DFT results

We ran r2SCAN on TiGe₂N₄ (Imma, No. 74) (remark: the crystal is unstable) and found that its energy liberated on incorporation of O₂ is 7.13 eV per molecule.
We ran r2SCAN+rVV10 on MgCd2As2 (P-3m1) (remark: the crystal is unstable) and found that its energy liberated on incorporation of O₂ is 9.90 eV per molecule.
We ran HSE06 on HgAs2 (P41212) and found that its energy liberated on incorporation of O₂ is 4.03 eV per molecule and its relative mass taken up as O₂ in the first step is 13.7 %.
We ran HSEsol on ZnRb₂Sb₂Te₅ (Pnnm, No. 58) and found that its energy liberated on incorporation of O₂ is 4.24 eV per molecule.
When Cr₂MgAs₂ (P4₂/nmc, No. 137) is calculated with r2SCAN+rVV10 (remark: the crystal is unstable), the energy liberated on incorporation of O₂ is 12.99 eV per molecule.
We ran HSEsol on Ba2Sb2Te5 (P212121) (remark: the crystal is unstable) and found that its energy liberated on incorporation of O₂ is 5.54 eV per molecule.
We ran r2SCAN on HgSe₂S₄ (C2, No. 5) (remark: the crystal is unstable) and found that its energy liberated on incorporation of O₂ is 3.59 eV per molecule.
When I-copper tungsten sulfide is calculated with r2SCAN (remark: the crystal is unstable), the energy liberated on incorporation of O₂ is 4.39 eV per molecule.
We ran HSEsol on ZnSb₂Te₄ (P-3m1, No. 164) (remark: the crystal is unstable) and found that its energy liberated on incorporation of O₂ is 4.35 eV per molecule.